DFT-r2SCAN gives monoclinic As4Nb3O4Ta in Cm a mean distance from the As site to its first shell of neighbours of 2.612 Å.